1. gaseous La(OH)(OiPr)2, name: hydroxodiisopropoxolanthanum: binary-encounter-Bethe (BEB) theory on G0W0 levels//ωB97X-D3(BJ) (remark: not checked against measurements) total electron impact ionisation cross-section at 70 eV 30.1 Å², total electron impact ionisation cross-section at 100 eV 29.5 Å², total electron impact ionisation cross-section at 200 eV 23.6 Å², total electron impact ionisation cross-section at 500 eV 14.0 Å², total electron impact ionisation cross-section at 1000 eV 8.49 Å²
2. gaseous SbBr2(NH2), name: amidodibromoantimony: binary-encounter-Bethe (BEB) theory on G0W0 levels//ωB97X-D3(BJ) (remark: not checked against measurements) total electron impact ionisation cross-section at 70 eV 15.9 Å², total electron impact ionisation cross-section at 100 eV 14.8 Å², total electron impact ionisation cross-section at 200 eV 11.1 Å², total electron impact ionisation cross-section at 500 eV 6.20 Å², total electron impact ionisation cross-section at 1000 eV 3.68 Å²
3. gaseous SiCl2(SH), name: dichloro(sulfanyl)silicon: binary-encounter-Bethe (BEB) theory on G0W0 levels//ωB97X-D3(BJ) (remark: not checked against measurements) total electron impact ionisation cross-section at 70 eV 14.0 Å², total electron impact ionisation cross-section at 100 eV 13.2 Å², total electron impact ionisation cross-section at 200 eV 9.92 Å², total electron impact ionisation cross-section at 500 eV 5.57 Å², total electron impact ionisation cross-section at 1000 eV 3.31 Å²
4. gaseous P(NHMe)3, name: tris(methylamino)phosphine: binary-encounter-Bethe (BEB) theory on G0W0 levels//ωB97X-D3(BJ) (remark: not checked against measurements) total electron impact ionisation cross-section at 70 eV 21.1 Å², total electron impact ionisation cross-section at 100 eV 20.4 Å², total electron impact ionisation cross-section at 200 eV 16.1 Å², total electron impact ionisation cross-section at 500 eV 9.36 Å², total electron impact ionisation cross-section at 1000 eV 5.65 Å²
5. gaseous SiPhF2, name: difluoro(phenyl)silicon: binary-encounter-Bethe (BEB) theory on G0W0 levels//ωB97X-D3(BJ) (remark: not checked against measurements) total electron impact ionisation cross-section at 70 eV 18.1 Å², total electron impact ionisation cross-section at 100 eV 17.9 Å², total electron impact ionisation cross-section at 200 eV 14.6 Å², total electron impact ionisation cross-section at 500 eV 8.79 Å², total electron impact ionisation cross-section at 1000 eV 5.39 Å²
6. gaseous V(OH)(OEt)3, name: triethoxo(hydroxo)vanadium: binary-encounter-Bethe (BEB) theory on G0W0 levels//ωB97X-D3(BJ) (remark: not checked against measurements) total electron impact ionisation cross-section at 70 eV 28.7 Å², total electron impact ionisation cross-section at 100 eV 28.6 Å², total electron impact ionisation cross-section at 200 eV 23.5 Å², total electron impact ionisation cross-section at 500 eV 14.2 Å², total electron impact ionisation cross-section at 1000 eV 8.73 Å²
7. gaseous AlCl2(NHtBu), name: (tert-butylamido)dichloroaluminium: binary-encounter-Bethe (BEB) theory on G0W0 levels//ωB97X-D3(BJ) (remark: not checked against measurements) total electron impact ionisation cross-section at 70 eV 23.2 Å², total electron impact ionisation cross-section at 100 eV 22.4 Å², total electron impact ionisation cross-section at 200 eV 17.4 Å², total electron impact ionisation cross-section at 500 eV 10.1 Å², total electron impact ionisation cross-section at 1000 eV 6.05 Å²
8. gaseous TiPhCl3, name: trichloro(phenyl)titanium: binary-encounter-Bethe (BEB) theory on G0W0 levels//ωB97X-D3(BJ) (remark: not checked against measurements) total electron impact ionisation cross-section at 70 eV 27.3 Å², total electron impact ionisation cross-section at 100 eV 26.4 Å², total electron impact ionisation cross-section at 200 eV 20.7 Å², total electron impact ionisation cross-section at 500 eV 12.0 Å², total electron impact ionisation cross-section at 1000 eV 7.26 Å²
9. gaseous B(CO), name: carbonylboron: binary-encounter-Bethe (BEB) theory on G0W0 levels//ωB97X-D3(BJ) (remark: not checked against measurements) total electron impact ionisation cross-section at 70 eV 4.97 Å², total electron impact ionisation cross-section at 100 eV 4.92 Å², total electron impact ionisation cross-section at 200 eV 4.02 Å², total electron impact ionisation cross-section at 500 eV 2.42 Å², total electron impact ionisation cross-section at 1000 eV 1.49 Å²
10. gaseous SnMe3(iPr), name: isopropyltrimethyltin: binary-encounter-Bethe (BEB) theory on G0W0 levels//ωB97X-D3(BJ) (remark: not checked against measurements) total electron impact ionisation cross-section at 70 eV 23.4 Å², total electron impact ionisation cross-section at 100 eV 22.3 Å², total electron impact ionisation cross-section at 200 eV 17.1 Å², total electron impact ionisation cross-section at 500 eV 9.80 Å², total electron impact ionisation cross-section at 1000 eV 5.87 Å²
11. gaseous PdCl, name: palladium monochloride: binary-encounter-Bethe (BEB) theory on G0W0 levels//ωB97X-D3(BJ) (remark: not checked against measurements) total electron impact ionisation cross-section at 70 eV 10.2 Å², total electron impact ionisation cross-section at 100 eV 10.0 Å², total electron impact ionisation cross-section at 200 eV 8.09 Å², total electron impact ionisation cross-section at 500 eV 4.86 Å², total electron impact ionisation cross-section at 1000 eV 2.97 Å²
12. gaseous In(O)Me, name: methyloxoindium: binary-encounter-Bethe (BEB) theory on G0W0 levels//ωB97X-D3(BJ) (remark: not checked against measurements) total electron impact ionisation cross-section at 70 eV 9.72 Å², total electron impact ionisation cross-section at 100 eV 9.64 Å², total electron impact ionisation cross-section at 200 eV 8.01 Å², total electron impact ionisation cross-section at 500 eV 4.94 Å², total electron impact ionisation cross-section at 1000 eV 3.07 Å²
13. gaseous ZnI2, name: zinc diiodide: binary-encounter-Bethe (BEB) theory on G0W0 levels//ωB97X-D3(BJ) (remark: not checked against measurements) total electron impact ionisation cross-section at 70 eV 13.5 Å², total electron impact ionisation cross-section at 100 eV 12.5 Å², total electron impact ionisation cross-section at 200 eV 9.53 Å², total electron impact ionisation cross-section at 500 eV 5.63 Å², total electron impact ionisation cross-section at 1000 eV 3.48 Å²
14. gaseous VBr2, name: vanadium dibromide: binary-encounter-Bethe (BEB) theory on Hartree-Fock orbitals with an ωB97M-V threshold (remark: not checked against measurements) total electron impact ionisation cross-section at 70 eV 11.3 Å², total electron impact ionisation cross-section at 100 eV 10.7 Å²
15. gaseous dmp, name: 3-dimethylaminopropyl radical: binary-encounter-Bethe (BEB) theory on G0W0 levels//ωB97X-D3(BJ) (remark: not checked against measurements) total electron impact ionisation cross-section at 70 eV 17.3 Å², total electron impact ionisation cross-section at 100 eV 16.8 Å², total electron impact ionisation cross-section at 200 eV 13.2 Å², total electron impact ionisation cross-section at 500 eV 7.70 Å², total electron impact ionisation cross-section at 1000 eV 4.65 Å²
16. gaseous NiBr(NH2), name: amidobromonickel: binary-encounter-Bethe (BEB) theory on G0W0 levels//ωB97X-D3(BJ) (remark: not checked against measurements) total electron impact ionisation cross-section at 70 eV 10.2 Å², total electron impact ionisation cross-section at 100 eV 10.1 Å², total electron impact ionisation cross-section at 200 eV 8.52 Å², total electron impact ionisation cross-section at 500 eV 5.40 Å², total electron impact ionisation cross-section at 1000 eV 3.41 Å²
17. gaseous CuS, name: copper monosulfide: binary-encounter-Bethe (BEB) theory on G0W0 levels//ωB97X-D3(BJ) (remark: not checked against measurements) total electron impact ionisation cross-section at 70 eV 7.47 Å², total electron impact ionisation cross-section at 100 eV 7.51 Å², total electron impact ionisation cross-section at 200 eV 6.58 Å², total electron impact ionisation cross-section at 500 eV 4.38 Å², total electron impact ionisation cross-section at 1000 eV 2.84 Å²
18. gaseous nBuNH2, name: butylamine: binary-encounter-Bethe (BEB) theory on G0W0 levels//ωB97X-D3(BJ) (remark: not checked against measurements) total electron impact ionisation cross-section at 70 eV 14.5 Å², total electron impact ionisation cross-section at 100 eV 14.1 Å², total electron impact ionisation cross-section at 200 eV 11.2 Å², total electron impact ionisation cross-section at 500 eV 6.53 Å², total electron impact ionisation cross-section at 1000 eV 3.95 Å²
19. gaseous SbH(tBu)2, name: bis(tert-butyl)hydridoantimony: binary-encounter-Bethe (BEB) theory on G0W0 levels//ωB97X-D3(BJ) (remark: not checked against measurements) total electron impact ionisation cross-section at 70 eV 29.5 Å², total electron impact ionisation cross-section at 100 eV 28.1 Å², total electron impact ionisation cross-section at 200 eV 21.6 Å², total electron impact ionisation cross-section at 500 eV 12.4 Å², total electron impact ionisation cross-section at 1000 eV 7.42 Å²
20. gaseous BCl3(PMe3), name: trichloro(trimethylphosphine)boron: binary-encounter-Bethe (BEB) theory on G0W0 levels//ωB97X-D3(BJ) (remark: not checked against measurements) total electron impact ionisation cross-section at 70 eV 25.6 Å², total electron impact ionisation cross-section at 100 eV 24.4 Å², total electron impact ionisation cross-section at 200 eV 18.8 Å², total electron impact ionisation cross-section at 500 eV 10.7 Å², total electron impact ionisation cross-section at 1000 eV 6.41 Å²
21. gaseous Zr(vinyl)(NMe2)3, name: tris(dimethylamido)(vinyl)zirconium: binary-encounter-Bethe (BEB) theory on G0W0 levels//ωB97X-D3(BJ) (remark: not checked against measurements) total electron impact ionisation cross-section at 70 eV 37.5 Å², total electron impact ionisation cross-section at 100 eV 36.3 Å², total electron impact ionisation cross-section at 200 eV 28.5 Å², total electron impact ionisation cross-section at 500 eV 16.6 Å², total electron impact ionisation cross-section at 1000 eV 10.0 Å²
22. gaseous CuCl(PMe3), name: chloro(trimethylphosphine)copper: binary-encounter-Bethe (BEB) theory on G0W0 levels//ωB97X-D3(BJ) (remark: not checked against measurements) total electron impact ionisation cross-section at 70 eV 19.5 Å², total electron impact ionisation cross-section at 100 eV 19.3 Å², total electron impact ionisation cross-section at 200 eV 16.1 Å², total electron impact ionisation cross-section at 500 eV 10.1 Å², total electron impact ionisation cross-section at 1000 eV 6.29 Å²
23. gaseous SiCl2(OMe2), name: dichloro(dimethyl ether)silicon: binary-encounter-Bethe (BEB) theory on G0W0 levels//ωB97X-D3(BJ) (remark: not checked against measurements) total electron impact ionisation cross-section at 70 eV 18.4 Å², total electron impact ionisation cross-section at 100 eV 17.6 Å², total electron impact ionisation cross-section at 200 eV 13.7 Å², total electron impact ionisation cross-section at 500 eV 7.87 Å², total electron impact ionisation cross-section at 1000 eV 4.73 Å²